Calculated properties

| Formula | Symmetry | Case | Theory | Remark | Result |
|---|---|---|---|---|---|
| rhombohedral MgCd2SnO4 | R3m, No. 160 | on the lattice of MgCd2ZnO4 | HSE06 | - | D(E) averaged from about 0.2 eV below to about 0.2 eV above E_F 0.111 states/eV per atom |
| Hf3Zn2CdGa6 | C2/m | - | HSE06 | - | ΔH_f -0.37 eV atom⁻¹ |
| tetragonal Hf2WPd | P4/mmm, No. 123 | - | BEEF-vdW | - | D(E) averaged from about 0.2 eV below to about 0.2 eV above E_F 0.688 states/eV per atom; Fermi-surface average of v_F 4.355 10⁵ m/s; polycrystalline shear modulus in the Voigt-Reuss-Hill approximation 60.88 GPa; Young's modulus (Voigt–Reuss–Hill average) 161.9 GPa; elastic constant C11 235.4 GPa; elastic constant C12 135.2 GPa |
| monoclinic ordered Cd0.25Hg0.75F2 | Pm, No. 6 | - | TM | - | excess enthalpy over a mechanical mixture of Pnma HgF2 and Pnma CdF2 1.434 meV atom⁻¹ |
| monoclinic ordered MgSe1.5S0.5 | Pm, No. 6 | - | PBEsol | doubtful: it relaxed to a cell whose proportions differ from the given one's by over 8% | ΔH_f -0.75 eV atom⁻¹ |
| Ca4Bi6O13 | Amm2 | at 5 GPa | r²SCAN | without LO-TO splitting | highest Γ-point phonon frequency 693 1/cm |
| Heusler TiCu2Al | - | -1.5% uniaxial strain along [110] | HSE06 | - | D(E) averaged from about 0.2 eV below to about 0.2 eV above E_F 0.330 states/eV per atom; Fermi-surface average of v_F 6.498 10⁵ m/s; strain energy per atom 1.466 meV atom⁻¹; longitudinal stress in uniaxial tension (+) or compression (−) -2.228 GPa |
| rhombohedral BaYTe2 | R-3m, No. 166 | - | r²SCAN | - | ΔH_f -1.82 eV atom⁻¹ |